DFT results

formula & symmetry & system & theory & theoretical min. direct gap [eV] & strain energy [meV/atom] & uniaxial stress (+ tensile, − compressive) [GPa] \\
\hline
AcF2I & P-3m1 & -1.6% uniaxial strain along [1-100] & HSE06+D3(BJ) & 5.271 & 1.712 & -1.497 \\